PBE predicts that FePd3 (space group Pmmm) has a D(E) averaged from about 0.2 eV below to about 0.2 eV above EF of 0.769 states/eV per atom, an average electron speed at the Fermi level of 3.723 10⁵ m/s, a spin polarization near the Fermi level of -49.95 %, a Hill-averaged shear modulus GH of 58.66 GPa, a VRH-averaged elastic modulus E of 157.7 GPa and a maximum local spin moment of 3.238 μB. Experimentally, FePd3 (AuCu3 type, Pm-3m) has an ordered moment of 2.73 μB (for Fe, literature value, atomic order possibly incomplete).

PBEsol gives Ru3Pt (space group Imm2) a D(E) averaged from about 0.2 eV below to about 0.2 eV above EF of 1.060 states/eV per atom and an average electron speed at the Fermi level of 3.959 10⁵ m/s.

r2SCAN+SOC predicts that a WSi3C4(11-20) slab (space group P3m1) (film 4.7 angstroms in thickness) has a D(E) averaged from about 0.2 eV below to about 0.2 eV above EF of 0.205 states/eV per atom.

PBE gives NiFe (space group P-6m2) a D(E) averaged from about 0.2 eV below to about 0.2 eV above EF of 0.807 states/eV per atom, an average electron speed at the Fermi level of 3.456 10⁵ m/s, a spin polarization near the Fermi level of -51.87 % and a maximum local spin moment of 2.477 μB. When Fe0.5Ni0.5 (alloy, Fm-3m) is measured, the ordered moment is 2.54 μB (single crystal, for Fe, 300 K, disordered, neutron scattering).

PBEsol predicts that a Pd4ZnAl(100) slab (space group Pmn2_1) (film 4.1 angstroms in thickness) (remark: doubtful) has a D(E) averaged from about 0.2 eV below to about 0.2 eV above EF of 0.400 states/eV per atom.

rVV10 predicts that the (100) surface of LaFe2Si2 (space group I4/mmm) (8.1 Å film) (remark: doubtful) has a D(E) averaged from about 0.2 eV below to about 0.2 eV above EF of 1.417 states/eV per atom.

WC gives Hf2Ta3C5 (space group Immm) a D(E) averaged from about 0.2 eV below to about 0.2 eV above EF of 0.294 states/eV per atom.

optB86b-vdW gives a sheet of TaW3S8 (space group Cm) (1 layer) a D(E) averaged from about 0.2 eV below to about 0.2 eV above EF of 0.309 states/eV per atom.

r2SCAN predicts that a CrB-type CaSi(001) slab (film 5.8 angstroms in thickness) has a D(E) averaged from about 0.2 eV below to about 0.2 eV above EF of 1.072 states/eV per atom.

PBEsol gives a RuIr(10-11) slab (space group P-3m1) (film 9.1 angstroms in thickness) a D(E) averaged from about 0.2 eV below to about 0.2 eV above EF of 1.251 states/eV per atom.

PBEsol predicts that the (10-10) surface of MnBi (space group P63/mmc) (7.5 Å film) has a D(E) averaged from about 0.2 eV below to about 0.2 eV above EF of 0.498 states/eV per atom, a spin polarization near the Fermi level of -20.61 % and a maximum local spin moment of 3.584 μB.

PBEsol predicts that a CoNiSi4(101) slab (space group P4/mmm) (film 12.3 angstroms in thickness) has a D(E) averaged from about 0.2 eV below to about 0.2 eV above EF of 0.261 states/eV per atom.

LDA predicts that D03 TaW3 has a D(E) averaged from about 0.2 eV below to about 0.2 eV above EF of 0.385 states/eV per atom and an average electron speed at the Fermi level of 8.028 10⁵ m/s.

LDA predicts that a 2D slab of HfSeTe (space group P3m1) (1L nanosheet) has a D(E) averaged from about 0.2 eV below to about 0.2 eV above EF of 0.213 states/eV per atom.

r2SCAN gives a Ca2N(11-20) slab (space group R-3m) (film 3.6 angstroms in thickness) a D(E) averaged from about 0.2 eV below to about 0.2 eV above EF of 0.362 states/eV per atom.

LDA gives a B2 RuAl(110) slab (film 8.5 angstroms in thickness) a D(E) averaged from about 0.2 eV below to about 0.2 eV above EF of 0.879 states/eV per atom.

LDA predicts that an ordered W0.5Mo0.5(010) slab (space group Cmmm) (film 9.0 angstroms in thickness) has a D(E) averaged from about 0.2 eV below to about 0.2 eV above EF of 0.883 states/eV per atom.

revPBE gives the (110) surface of B2 NiAl (space group Pm-3m) (8.2 Å film) a D(E) averaged from about 0.2 eV below to about 0.2 eV above EF of 0.524 states/eV per atom.

PBE predicts that a Ta3CN2(010) slab (space group Ama2) (film 4.5 angstroms in thickness) has a D(E) averaged from about 0.2 eV below to about 0.2 eV above EF of 0.838 states/eV per atom.

PBEsol gives a (111) surface slab of ordered Mg0.25Cd0.75 (t ≈ 10 Å, outermost Cd atoms replaced with Pd) (remark: doubtful) a D(E) averaged from about 0.2 eV below to about 0.2 eV above EF of 0.440 states/eV per atom.

r2SCAN+SOC gives a ThReB4(010) slab (space group Cmmm) (film 4.8 angstroms in thickness) a D(E) averaged from about 0.2 eV below to about 0.2 eV above EF of 0.681 states/eV per atom.

r2SCAN predicts that a (110) surface slab of PtFe (thickness ≈ 8 Å) has a D(E) averaged from about 0.2 eV below to about 0.2 eV above EF of 0.872 states/eV per atom, a spin polarization near the Fermi level of -59.60 % and a maximum local spin moment of 3.323 μB.

PW91 predicts that the (10-10) surface of GaSe (space group P63/mmc) (13.3 Å film) has a D(E) averaged from about 0.2 eV below to about 0.2 eV above EF of 0.355 states/eV per atom.

PBEsol predicts that CuFeSe2 (space group P3m1) has a D(E) averaged from about 0.2 eV below to about 0.2 eV above EF of 1.055 states/eV per atom, an average electron speed at the Fermi level of 1.924 10⁵ m/s, a spin polarization near the Fermi level of -36.32 % and a maximum local spin moment of 3.173 μB.

PBE gives WGeSi (space group I4mm) a D(E) averaged from about 0.2 eV below to about 0.2 eV above EF of 0.161 states/eV per atom and an average electron speed at the Fermi level of 4.920 10⁵ m/s.

LDA gives a TiSi(100) slab (space group Cmmm) (film 9.0 angstroms in thickness) a D(E) averaged from about 0.2 eV below to about 0.2 eV above EF of 0.825 states/eV per atom.

PBEsol predicts that an ordered PtCd0.5Zn0.5(110) slab (space group P4/mmm) (film 8.2 angstroms in thickness) has a D(E) averaged from about 0.2 eV below to about 0.2 eV above EF of 0.359 states/eV per atom.

PBEsol gives the (100) surface of D022 VPt3 (space group I4/mmm) (7.7 Å film) a D(E) averaged from about 0.2 eV below to about 0.2 eV above EF of 1.128 states/eV per atom, a spin polarization near the Fermi level of 17.70 % and a maximum local spin moment of 1.036 μB.

r2SCAN+SOC gives a (100) surface slab of ThCu2Ge2 (around 8 Å in thickness, indices relative to the ordered structure's axes, outermost Cu exchanged for Ag) a D(E) averaged from about 0.2 eV below to about 0.2 eV above EF of 0.500 states/eV per atom.

PBE gives a Sc3Cd(0001) slab (space group P6_3/mmc) (film 10.4 angstroms in thickness) a D(E) averaged from about 0.2 eV below to about 0.2 eV above EF of 1.855 states/eV per atom.

PBEsol gives a B2 ScAg(110) slab (space group Pm-3m) (film 12.0 angstroms in thickness) a D(E) averaged from about 0.2 eV below to about 0.2 eV above EF of 0.951 states/eV per atom.

PBE gives an ordered NiGe0.5Si0.5(100) slab (space group Pmn2_1) (film 6.8 angstroms in thickness) a D(E) averaged from about 0.2 eV below to about 0.2 eV above EF of 0.449 states/eV per atom.